Relaxed structures from a DFT study of Si2H6 adsorbed on Ir(111) precovered with 7.8 Cl per nm²

They can include metastable forms and reference structures, such as a clean host or a free molecule. Learned potentials proposed many of the starting structures, and made any amorphous part.

A slab (Cl8H6Ir96Si2), relaxed in rev-vdW-DF2 with the first 64 atoms held:
112
Lattice="10.9144 0 0 -5.4572 9.4522 0 0 0 32.5" pbc="T T F"
Ir 1.364 0.788 6
Ir 4.093 0.788 6
Ir 6.822 0.788 6
Ir 9.55 0.788 6
Ir 0 3.151 6
Ir 2.729 3.151 6
Ir 5.457 3.151 6
Ir 8.186 3.151 6
Ir -1.364 5.514 6
Ir 1.364 5.514 6
Ir 4.093 5.514 6
Ir 6.822 5.514 6
Ir -2.729 7.877 6
Ir 0 7.877 6
Ir 2.729 7.877 6
Ir 5.457 7.877 6
Ir 0 0 8.228
Ir 2.729 0 8.228
Ir 5.457 0 8.228
Ir 8.186 0 8.228
Ir -1.364 2.363 8.228
Ir 1.364 2.363 8.228
Ir 4.093 2.363 8.228
Ir 6.822 2.363 8.228
Ir -2.729 4.726 8.228
Ir 0 4.726 8.228
Ir 2.729 4.726 8.228
Ir 5.457 4.726 8.228
Ir -4.093 7.089 8.228
Ir -1.364 7.089 8.228
Ir 1.364 7.089 8.228
Ir 4.093 7.089 8.228
Ir 0 1.575 10.456
Ir 2.729 1.575 10.456
Ir 5.457 1.575 10.456
Ir 8.186 1.575 10.456
Ir -1.364 3.938 10.456
Ir 1.364 3.938 10.456
Ir 4.093 3.938 10.456
Ir 6.822 3.938 10.456
Ir -2.729 6.301 10.456
Ir 0 6.301 10.456
Ir 2.729 6.301 10.456
Ir 5.457 6.301 10.456
Ir -4.093 8.665 10.456
Ir -1.364 8.665 10.456
Ir 1.364 8.665 10.456
Ir 4.093 8.665 10.456
Ir 1.364 0.788 12.684
Ir 4.093 0.788 12.684
Ir 6.822 0.788 12.684
Ir 9.55 0.788 12.684
Ir 0 3.151 12.684
Ir 2.729 3.151 12.684
Ir 5.457 3.151 12.684
Ir 8.186 3.151 12.684
Ir -1.364 5.514 12.684
Ir 1.364 5.514 12.684
Ir 4.093 5.514 12.684
Ir 6.822 5.514 12.684
Ir -2.729 7.877 12.684
Ir 0 7.877 12.684
Ir 2.729 7.877 12.684
Ir 5.457 7.877 12.684
Ir 0.01 0.005 14.937
Ir 5.453 0.004 14.891
Ir 8.196 0.015 14.918
Ir 1.39 2.344 14.883
Ir -1.352 2.356 14.868
Ir 4.115 2.353 14.941
Ir 6.809 2.365 14.901
Ir -2.737 4.742 14.905
Ir -0.008 4.72 14.916
Ir 2.741 4.71 14.943
Ir -1.365 7.086 14.922
Ir 1.377 7.085 14.866
Ir -2.721 9.436 14.868
Ir 5.452 4.729 14.973
Ir -4.084 7.087 14.967
Ir 4.113 7.086 14.965
Ir -1.37 3.958 17.027
Ir 1.384 8.676 17.021
Ir 0.01 1.586 17.079
Ir 2.755 1.579 17.1
Ir 5.487 1.556 17.148
Ir 8.19 1.562 17.05
Ir 1.368 3.893 17.07
Ir 6.804 3.945 17.077
Ir 0.035 6.286 17.073
Ir 2.712 6.309 17.088
Ir -1.277 8.612 17.135
Ir 4.071 8.694 17.131
Ir 4.08 3.927 17.173
Ir -2.693 6.288 17.166
Ir 5.453 6.298 17.185
Ir -4.146 8.649 17.188
H 2.828 1.806 18.722
H -0.798 8.397 18.653
H -4.522 8.532 18.753
Si -2.652 9.369 18.864
Cl 8.117 3.17 18.97
Cl 1.37 6.443 19.132
Cl 0.466 2.85 19.154
Cl 3.735 9.086 19.41
Cl 5.654 1.24 19.484
Cl 3.798 3.866 19.472
Cl -2.353 6.304 19.503
Cl 5.438 6.344 19.481
Si -2.687 9.406 21.208
H 2.752 1.385 21.621
H -3.939 8.708 21.614
H -1.471 8.703 21.693

A slab (Cl8H6Ir96Si2), relaxed in rev-vdW-DF2 with the first 64 atoms held:
112
Lattice="10.9144 0 0 -5.4572 9.4522 0 0 0 32.5" pbc="T T F"
Ir 1.364 0.788 6
Ir 4.093 0.788 6
Ir 6.822 0.788 6
Ir 9.55 0.788 6
Ir 0 3.151 6
Ir 2.729 3.151 6
Ir 5.457 3.151 6
Ir 8.186 3.151 6
Ir -1.364 5.514 6
Ir 1.364 5.514 6
Ir 4.093 5.514 6
Ir 6.822 5.514 6
Ir -2.729 7.877 6
Ir 0 7.877 6
Ir 2.729 7.877 6
Ir 5.457 7.877 6
Ir 0 0 8.228
Ir 2.729 0 8.228
Ir 5.457 0 8.228
Ir 8.186 0 8.228
Ir -1.364 2.363 8.228
Ir 1.364 2.363 8.228
Ir 4.093 2.363 8.228
Ir 6.822 2.363 8.228
Ir -2.729 4.726 8.228
Ir 0 4.726 8.228
Ir 2.729 4.726 8.228
Ir 5.457 4.726 8.228
Ir -4.093 7.089 8.228
Ir -1.364 7.089 8.228
Ir 1.364 7.089 8.228
Ir 4.093 7.089 8.228
Ir 0 1.575 10.456
Ir 2.729 1.575 10.456
Ir 5.457 1.575 10.456
Ir 8.186 1.575 10.456
Ir -1.364 3.938 10.456
Ir 1.364 3.938 10.456
Ir 4.093 3.938 10.456
Ir 6.822 3.938 10.456
Ir -2.729 6.301 10.456
Ir 0 6.301 10.456
Ir 2.729 6.301 10.456
Ir 5.457 6.301 10.456
Ir -4.093 8.665 10.456
Ir -1.364 8.665 10.456
Ir 1.364 8.665 10.456
Ir 4.093 8.665 10.456
Ir 1.364 0.788 12.684
Ir 4.093 0.788 12.684
Ir 6.822 0.788 12.684
Ir 9.55 0.788 12.684
Ir 0 3.151 12.684
Ir 2.729 3.151 12.684
Ir 5.457 3.151 12.684
Ir 8.186 3.151 12.684
Ir -1.364 5.514 12.684
Ir 1.364 5.514 12.684
Ir 4.093 5.514 12.684
Ir 6.822 5.514 12.684
Ir -2.729 7.877 12.684
Ir 0 7.877 12.684
Ir 2.729 7.877 12.684
Ir 5.457 7.877 12.684
Ir 0.002 -0.001 14.922
Ir 2.741 0.011 14.892
Ir 1.349 2.368 14.892
Ir 4.124 2.365 14.892
Ir 0.017 4.713 14.936
Ir 2.729 4.726 14.877
Ir -1.346 7.074 14.877
Ir 1.367 7.09 14.863
Ir 4.079 7.085 14.891
Ir 6.824 7.068 14.875
Ir 0.012 9.441 14.927
Ir 6.841 2.352 14.988
Ir 9.549 2.358 14.988
Ir -2.713 4.709 14.971
Ir 5.463 4.726 14.952
Ir 2.748 9.449 14.952
Ir 2.741 1.557 17.029
Ir -4.071 8.676 17.018
Ir 0.038 1.546 17.147
Ir 5.439 1.554 17.147
Ir 1.358 3.928 17.056
Ir 4.112 3.936 17.058
Ir -2.73 6.291 17.065
Ir -0.042 6.282 17.126
Ir 2.77 6.252 17.133
Ir 5.448 6.304 17.087
Ir 4.114 8.644 17.088
Ir -1.36 8.67 17.055
Ir 1.367 8.708 17.144
Ir 8.206 1.561 17.204
Ir -1.349 3.946 17.191
Ir 6.81 3.959 17.165
H 3.049 5.955 18.698
H -0.347 6.156 18.723
H 1.354 9.017 18.744
Si 1.373 7.077 18.834
Cl 2.735 3.296 18.994
Cl -2.622 7.827 19.033
Cl 4.97 7.618 19.166
Cl 0.412 1.289 19.42
Cl 5.088 1.277 19.445
Cl 6.508 4.318 19.428
Cl 8.234 1.363 19.497
Cl -1.152 4.144 19.508
Si 1.358 7.033 21.177
H 1.627 5.624 21.578
H 0.003 7.479 21.604
H 2.425 7.957 21.649

A slab (Cl8H6Ir96Si2), relaxed in rev-vdW-DF2 with the first 64 atoms held:
112
Lattice="10.9144 0 0 -5.4572 9.4522 0 0 0 32.5" pbc="T T F"
Ir 1.364 0.788 6
Ir 4.093 0.788 6
Ir 6.822 0.788 6
Ir 9.55 0.788 6
Ir 0 3.151 6
Ir 2.729 3.151 6
Ir 5.457 3.151 6
Ir 8.186 3.151 6
Ir -1.364 5.514 6
Ir 1.364 5.514 6
Ir 4.093 5.514 6
Ir 6.822 5.514 6
Ir -2.729 7.877 6
Ir 0 7.877 6
Ir 2.729 7.877 6
Ir 5.457 7.877 6
Ir 0 0 8.228
Ir 2.729 0 8.228
Ir 5.457 0 8.228
Ir 8.186 0 8.228
Ir -1.364 2.363 8.228
Ir 1.364 2.363 8.228
Ir 4.093 2.363 8.228
Ir 6.822 2.363 8.228
Ir -2.729 4.726 8.228
Ir 0 4.726 8.228
Ir 2.729 4.726 8.228
Ir 5.457 4.726 8.228
Ir -4.093 7.089 8.228
Ir -1.364 7.089 8.228
Ir 1.364 7.089 8.228
Ir 4.093 7.089 8.228
Ir 0 1.575 10.456
Ir 2.729 1.575 10.456
Ir 5.457 1.575 10.456
Ir 8.186 1.575 10.456
Ir -1.364 3.938 10.456
Ir 1.364 3.938 10.456
Ir 4.093 3.938 10.456
Ir 6.822 3.938 10.456
Ir -2.729 6.301 10.456
Ir 0 6.301 10.456
Ir 2.729 6.301 10.456
Ir 5.457 6.301 10.456
Ir -4.093 8.665 10.456
Ir -1.364 8.665 10.456
Ir 1.364 8.665 10.456
Ir 4.093 8.665 10.456
Ir 1.364 0.788 12.684
Ir 4.093 0.788 12.684
Ir 6.822 0.788 12.684
Ir 9.55 0.788 12.684
Ir 0 3.151 12.684
Ir 2.729 3.151 12.684
Ir 5.457 3.151 12.684
Ir 8.186 3.151 12.684
Ir -1.364 5.514 12.684
Ir 1.364 5.514 12.684
Ir 4.093 5.514 12.684
Ir 6.822 5.514 12.684
Ir -2.729 7.877 12.684
Ir 0 7.877 12.684
Ir 2.729 7.877 12.684
Ir 5.457 7.877 12.684
Ir 2.729 0.007 14.934
Ir 5.453 0.004 14.944
Ir 10.903 0.009 14.898
Ir 1.359 2.359 14.888
Ir 4.116 2.36 14.897
Ir 0.024 4.713 14.903
Ir 2.731 4.737 14.88
Ir 5.445 4.726 14.935
Ir 8.184 4.701 14.907
Ir -4.088 7.079 14.857
Ir -1.344 7.093 14.894
Ir 1.35 7.091 14.926
Ir 4.072 7.092 14.894
Ir 6.824 2.345 14.979
Ir 9.544 2.35 14.964
Ir 2.725 9.447 14.961
Ir 2.735 1.552 17.047
Ir 1.377 3.944 17.029
Ir -2.724 6.3 17.018
Ir 5.475 6.286 17.047
Ir -4.066 8.662 17.034
Ir 0.032 1.565 17.146
Ir -1.349 3.941 17.076
Ir 4.111 3.961 17.055
Ir 6.821 3.965 17.128
Ir 0.004 6.265 17.085
Ir -1.385 8.64 17.113
Ir 4.091 8.674 17.071
Ir 5.446 1.571 17.164
Ir 8.204 1.585 17.189
Ir 1.353 8.674 17.23
Ir 2.761 6.295 17.259
H 3.118 5.896 18.788
H 0.965 9.052 18.762
Cl 2.752 3.221 18.954
Cl 5.557 7.829 18.968
Cl -0.773 4.956 19.139
Si 1.976 7.476 19.208
Cl 0.291 1.52 19.448
Cl 6.743 4.538 19.38
Cl -1.865 8.227 19.365
Cl 5.263 1.574 19.476
Cl 8.259 1.604 19.476
H 0.852 6.781 19.905
Si 3.052 8.185 21.181
H 4.271 9.03 21.175
H 3.341 6.874 21.85
H 1.934 8.852 21.914

A slab (Cl8H6Ir96Si2), relaxed in rev-vdW-DF2 with the first 64 atoms held:
112
Lattice="10.9144 0 0 -5.4572 9.4522 0 0 0 32.5" pbc="T T F"
Ir 1.364 0.788 6
Ir 4.093 0.788 6
Ir 6.822 0.788 6
Ir 9.55 0.788 6
Ir 0 3.151 6
Ir 2.729 3.151 6
Ir 5.457 3.151 6
Ir 8.186 3.151 6
Ir -1.364 5.514 6
Ir 1.364 5.514 6
Ir 4.093 5.514 6
Ir 6.822 5.514 6
Ir -2.729 7.877 6
Ir 0 7.877 6
Ir 2.729 7.877 6
Ir 5.457 7.877 6
Ir 0 0 8.228
Ir 2.729 0 8.228
Ir 5.457 0 8.228
Ir 8.186 0 8.228
Ir -1.364 2.363 8.228
Ir 1.364 2.363 8.228
Ir 4.093 2.363 8.228
Ir 6.822 2.363 8.228
Ir -2.729 4.726 8.228
Ir 0 4.726 8.228
Ir 2.729 4.726 8.228
Ir 5.457 4.726 8.228
Ir -4.093 7.089 8.228
Ir -1.364 7.089 8.228
Ir 1.364 7.089 8.228
Ir 4.093 7.089 8.228
Ir 0 1.575 10.456
Ir 2.729 1.575 10.456
Ir 5.457 1.575 10.456
Ir 8.186 1.575 10.456
Ir -1.364 3.938 10.456
Ir 1.364 3.938 10.456
Ir 4.093 3.938 10.456
Ir 6.822 3.938 10.456
Ir -2.729 6.301 10.456
Ir 0 6.301 10.456
Ir 2.729 6.301 10.456
Ir 5.457 6.301 10.456
Ir -4.093 8.665 10.456
Ir -1.364 8.665 10.456
Ir 1.364 8.665 10.456
Ir 4.093 8.665 10.456
Ir 1.364 0.788 12.684
Ir 4.093 0.788 12.684
Ir 6.822 0.788 12.684
Ir 9.55 0.788 12.684
Ir 0 3.151 12.684
Ir 2.729 3.151 12.684
Ir 5.457 3.151 12.684
Ir 8.186 3.151 12.684
Ir -1.364 5.514 12.684
Ir 1.364 5.514 12.684
Ir 4.093 5.514 12.684
Ir 6.822 5.514 12.684
Ir -2.729 7.877 12.684
Ir 0 7.877 12.684
Ir 2.729 7.877 12.684
Ir 5.457 7.877 12.684
Ir 6.831 2.345 14.91
Ir 9.56 2.341 14.887
Ir 1.367 2.365 14.855
Ir 4.099 2.351 14.881
Ir -2.712 4.722 14.866
Ir 0.009 4.729 14.943
Ir 2.734 4.731 14.943
Ir 5.45 4.726 14.874
Ir -4.094 7.098 14.879
Ir -1.341 7.083 14.936
Ir -2.711 9.449 14.881
Ir 5.458 9.439 14.937
Ir 1.373 7.08 14.97
Ir 4.08 7.096 14.961
Ir 0.018 9.438 14.97
Ir 2.726 9.437 14.978
Ir 0.044 1.563 17.05
Ir 2.733 1.577 17.009
Ir 6.825 3.935 16.998
Ir -2.709 6.279 17.034
Ir 5.459 1.565 17.109
Ir 8.211 1.574 17.101
Ir -1.354 3.912 17.068
Ir 1.375 3.919 17.076
Ir 4.106 3.908 17.073
Ir -0.019 6.283 17.149
Ir 5.464 6.305 17.058
Ir -4.062 8.67 17.072
Ir -1.364 8.674 17.101
Ir 2.764 6.259 17.158
Ir 4.131 8.669 17.156
Ir 1.364 8.68 17.356
H 1.791 7.961 18.757
Cl 6.783 5.618 18.996
Cl 1.231 2.536 19.078
Cl 4.788 2.779 19.139
Cl 8.774 2.857 19.118
Cl -2.784 8.729 19.133
Cl 2.995 5.868 19.445
Cl -0.352 6.088 19.436
Cl 4.463 8.886 19.442
Si 1.044 9.216 19.81
H 7.128 1.094 20.042
H -0.423 9.337 20.028
Si 1.747 7.994 21.717
H 1.099 6.669 21.91
H 3.219 7.895 21.906
H 1.204 8.937 22.754

A slab (Cl8H6Ir96Si2), relaxed in rev-vdW-DF2 with the first 64 atoms held:
112
Lattice="10.9144 0 0 -5.4572 9.4522 0 0 0 32.5" pbc="T T F"
Ir 1.364 0.788 6
Ir 4.093 0.788 6
Ir 6.822 0.788 6
Ir 9.55 0.788 6
Ir 0 3.151 6
Ir 2.729 3.151 6
Ir 5.457 3.151 6
Ir 8.186 3.151 6
Ir -1.364 5.514 6
Ir 1.364 5.514 6
Ir 4.093 5.514 6
Ir 6.822 5.514 6
Ir -2.729 7.877 6
Ir 0 7.877 6
Ir 2.729 7.877 6
Ir 5.457 7.877 6
Ir 0 0 8.228
Ir 2.729 0 8.228
Ir 5.457 0 8.228
Ir 8.186 0 8.228
Ir -1.364 2.363 8.228
Ir 1.364 2.363 8.228
Ir 4.093 2.363 8.228
Ir 6.822 2.363 8.228
Ir -2.729 4.726 8.228
Ir 0 4.726 8.228
Ir 2.729 4.726 8.228
Ir 5.457 4.726 8.228
Ir -4.093 7.089 8.228
Ir -1.364 7.089 8.228
Ir 1.364 7.089 8.228
Ir 4.093 7.089 8.228
Ir 0 1.575 10.456
Ir 2.729 1.575 10.456
Ir 5.457 1.575 10.456
Ir 8.186 1.575 10.456
Ir -1.364 3.938 10.456
Ir 1.364 3.938 10.456
Ir 4.093 3.938 10.456
Ir 6.822 3.938 10.456
Ir -2.729 6.301 10.456
Ir 0 6.301 10.456
Ir 2.729 6.301 10.456
Ir 5.457 6.301 10.456
Ir -4.093 8.664 10.456
Ir -1.364 8.664 10.456
Ir 1.364 8.664 10.456
Ir 4.093 8.664 10.456
Ir 1.364 0.788 12.684
Ir 4.093 0.788 12.684
Ir 6.822 0.788 12.684
Ir 9.55 0.788 12.684
Ir 0 3.151 12.684
Ir 2.729 3.151 12.684
Ir 5.457 3.151 12.684
Ir 8.186 3.151 12.684
Ir -1.364 5.514 12.684
Ir 1.364 5.514 12.684
Ir 4.093 5.514 12.684
Ir 6.822 5.514 12.684
Ir -2.729 7.877 12.684
Ir 0 7.877 12.684
Ir 2.729 7.877 12.684
Ir 5.457 7.877 12.684
Ir 2.735 0.013 14.908
Ir 8.193 0.013 14.91
Ir -1.352 2.353 14.899
Ir 1.359 2.352 14.898
Ir 4.106 2.353 14.898
Ir 6.816 2.351 14.9
Ir -2.721 4.739 14.908
Ir 2.736 4.739 14.908
Ir -1.352 7.079 14.899
Ir 1.358 7.077 14.899
Ir 4.106 7.079 14.899
Ir 6.815 7.078 14.899
Ir 0.004 4.707 14.954
Ir 5.462 4.706 14.953
Ir 0.005 9.432 14.954
Ir 5.461 9.433 14.954
Ir 0.012 1.549 17.143
Ir 2.737 1.549 17.062
Ir 5.467 1.548 17.145
Ir 8.195 1.547 17.066
Ir -1.338 3.935 17.079
Ir 1.356 3.936 17.075
Ir 4.119 3.935 17.078
Ir 6.813 3.934 17.076
Ir -2.72 6.274 17.063
Ir 0.011 6.274 17.148
Ir 2.738 6.274 17.062
Ir 5.47 6.273 17.143
Ir -4.102 8.661 17.077
Ir -1.339 8.661 17.08
Ir 1.355 8.661 17.077
Ir 4.12 8.661 17.081
Cl 2.736 3.187 18.98
Cl 8.193 3.176 18.981
Cl -2.725 7.906 18.983
Cl 2.738 7.881 18.977
Cl 0.03 1.345 19.458
Cl 5.446 1.328 19.458
Cl 5.467 6.031 19.455
Cl 0.005 6.051 19.463
H 7.995 0.636 21.009
H 5.918 8.526 21.614
Si 8.707 0.713 22.32
H 4.077 7.094 22.292
H 9.403 2.032 22.404
Si 4.769 8.393 22.558
H 7.685 0.643 23.408
H 5.298 8.37 23.954

A slab (Cl8H6Ir96Si2), relaxed in rev-vdW-DF2 with the first 64 atoms held:
112
Lattice="10.9144 0 0 -5.4572 9.4522 0 0 0 32.5" pbc="T T F"
Ir 1.364 0.788 6
Ir 4.093 0.788 6
Ir 6.822 0.788 6
Ir 9.55 0.788 6
Ir 0 3.151 6
Ir 2.729 3.151 6
Ir 5.457 3.151 6
Ir 8.186 3.151 6
Ir -1.364 5.514 6
Ir 1.364 5.514 6
Ir 4.093 5.514 6
Ir 6.822 5.514 6
Ir -2.729 7.877 6
Ir 0 7.877 6
Ir 2.729 7.877 6
Ir 5.457 7.877 6
Ir 0 0 8.228
Ir 2.729 0 8.228
Ir 5.457 0 8.228
Ir 8.186 0 8.228
Ir -1.364 2.363 8.228
Ir 1.364 2.363 8.228
Ir 4.093 2.363 8.228
Ir 6.822 2.363 8.228
Ir -2.729 4.726 8.228
Ir 0 4.726 8.228
Ir 2.729 4.726 8.228
Ir 5.457 4.726 8.228
Ir -4.093 7.089 8.228
Ir -1.364 7.089 8.228
Ir 1.364 7.089 8.228
Ir 4.093 7.089 8.228
Ir 0 1.575 10.456
Ir 2.729 1.575 10.456
Ir 5.457 1.575 10.456
Ir 8.186 1.575 10.456
Ir -1.364 3.938 10.456
Ir 1.364 3.938 10.456
Ir 4.093 3.938 10.456
Ir 6.822 3.938 10.456
Ir -2.729 6.301 10.456
Ir 0 6.301 10.456
Ir 2.729 6.301 10.456
Ir 5.457 6.301 10.456
Ir -4.093 8.665 10.456
Ir -1.364 8.665 10.456
Ir 1.364 8.665 10.456
Ir 4.093 8.665 10.456
Ir 1.364 0.788 12.684
Ir 4.093 0.788 12.684
Ir 6.822 0.788 12.684
Ir 9.55 0.788 12.684
Ir 0 3.151 12.684
Ir 2.729 3.151 12.684
Ir 5.457 3.151 12.684
Ir 8.186 3.151 12.684
Ir -1.364 5.514 12.684
Ir 1.364 5.514 12.684
Ir 4.093 5.514 12.684
Ir 6.822 5.514 12.684
Ir -2.729 7.877 12.684
Ir 0 7.877 12.684
Ir 2.729 7.877 12.684
Ir 5.457 7.877 12.684
Ir 0.006 -0.001 14.94
Ir 1.384 2.347 14.879
Ir 4.124 2.344 14.906
Ir -1.347 2.355 14.873
Ir 6.821 2.354 14.876
Ir -2.725 4.749 14.893
Ir 0 4.731 14.932
Ir 2.725 4.726 14.935
Ir 5.47 4.731 14.926
Ir -4.096 7.093 14.944
Ir -1.373 7.082 14.919
Ir -2.73 9.448 14.877
Ir -0.01 9.425 14.889
Ir 2.74 9.442 14.934
Ir 1.37 7.089 14.957
Ir 4.097 7.09 14.966
Ir 8.225 1.563 17.027
Ir 6.806 3.921 17.049
Ir -1.368 3.95 17.029
Ir 5.494 1.543 17.088
Ir 0.022 1.581 17.08
Ir 2.771 1.582 17.135
Ir 1.368 3.903 17.081
Ir 4.116 3.895 17.08
Ir 5.452 6.245 17.148
Ir -1.333 8.608 17.099
Ir 1.355 8.664 17.098
Ir -2.731 6.274 17.157
Ir 0.015 6.266 17.164
Ir 2.728 6.267 17.167
Ir -4.151 8.633 17.172
Ir 4.083 8.681 17.162
H 3.459 2.699 18.305
H -1.163 8.424 18.717
H -4.47 8.455 18.75
Si 2.73 0.009 18.851
Cl 8.173 3.162 18.975
Cl 6.274 0.509 19.195
Cl 0.58 2.833 19.177
Cl 5.435 5.89 19.431
Cl 2.713 6.039 19.45
Cl 0.028 6.249 19.471
Cl -2.73 6.305 19.495
Cl 4.079 9.046 19.471
Si 2.772 0.098 21.198
H 3.054 1.514 21.568
H -1.609 8.643 21.683
H -4.031 9.124 21.674

A slab (Cl8Ir96), relaxed in rev-vdW-DF2 with the first 64 atoms held:
104
Lattice="10.9144 0 0 -5.4572 9.4522 0 0 0 32.5" pbc="T T F"
Ir 1.364 0.788 6
Ir 4.093 0.788 6
Ir 6.822 0.788 6
Ir 9.55 0.788 6
Ir 0 3.151 6
Ir 2.729 3.151 6
Ir 5.457 3.151 6
Ir 8.186 3.151 6
Ir -1.364 5.514 6
Ir 1.364 5.514 6
Ir 4.093 5.514 6
Ir 6.822 5.514 6
Ir -2.729 7.877 6
Ir 0 7.877 6
Ir 2.729 7.877 6
Ir 5.457 7.877 6
Ir 0 0 8.228
Ir 2.729 0 8.228
Ir 5.457 0 8.228
Ir 8.186 0 8.228
Ir -1.364 2.363 8.228
Ir 1.364 2.363 8.228
Ir 4.093 2.363 8.228
Ir 6.822 2.363 8.228
Ir -2.729 4.726 8.228
Ir 0 4.726 8.228
Ir 2.729 4.726 8.228
Ir 5.457 4.726 8.228
Ir -4.093 7.089 8.228
Ir -1.364 7.089 8.228
Ir 1.364 7.089 8.228
Ir 4.093 7.089 8.228
Ir 0 1.575 10.456
Ir 2.729 1.575 10.456
Ir 5.457 1.575 10.456
Ir 8.186 1.575 10.456
Ir -1.364 3.938 10.456
Ir 1.364 3.938 10.456
Ir 4.093 3.938 10.456
Ir 6.822 3.938 10.456
Ir -2.729 6.301 10.456
Ir 0 6.301 10.456
Ir 2.729 6.301 10.456
Ir 5.457 6.301 10.456
Ir -4.093 8.665 10.456
Ir -1.364 8.665 10.456
Ir 1.364 8.665 10.456
Ir 4.093 8.665 10.456
Ir 1.364 0.788 12.684
Ir 4.093 0.788 12.684
Ir 6.822 0.788 12.684
Ir 9.55 0.788 12.684
Ir 0 3.151 12.684
Ir 2.729 3.151 12.684
Ir 5.457 3.151 12.684
Ir 8.186 3.151 12.684
Ir -1.364 5.514 12.684
Ir 1.364 5.514 12.684
Ir 4.093 5.514 12.684
Ir 6.822 5.514 12.684
Ir -2.729 7.877 12.684
Ir 0 7.877 12.684
Ir 2.729 7.877 12.684
Ir 5.457 7.877 12.684
Ir 0 0.001 14.948
Ir -1.349 2.354 14.88
Ir 1.372 2.368 14.875
Ir 4.089 2.365 14.877
Ir 6.824 2.352 14.882
Ir -2.717 4.732 14.871
Ir 0.001 4.733 14.944
Ir 5.458 4.728 14.912
Ir -1.359 7.084 14.944
Ir 6.812 7.104 14.892
Ir -2.725 9.447 14.86
Ir 0.003 9.447 14.931
Ir 2.744 9.45 14.938
Ir 2.735 4.727 14.963
Ir 1.374 7.066 14.956
Ir 4.09 7.088 14.971
Ir 2.743 1.565 17.008
Ir -1.365 3.949 17.044
Ir 6.827 3.926 17.005
Ir 5.461 1.549 17.104
Ir 8.187 1.541 17.081
Ir 0.035 1.578 17.083
Ir 1.377 3.917 17.102
Ir 4.107 3.903 17.095
Ir -2.738 6.303 17.081
Ir 5.479 6.307 17.094
Ir -4.073 8.689 17.067
Ir -1.346 8.673 17.089
Ir 1.362 8.676 17.078
Ir -0.011 6.303 17.166
Ir 2.747 6.282 17.172
Ir 4.096 8.68 17.161
Cl 8.269 3.076 18.993
Cl 0.786 2.733 19.139
Cl 4.797 2.725 19.148
Cl 6.772 6.136 19.132
Cl -2.681 9.169 19.085
Cl 2.947 5.947 19.44
Cl -0.303 6.31 19.453
Cl 4.194 8.974 19.451
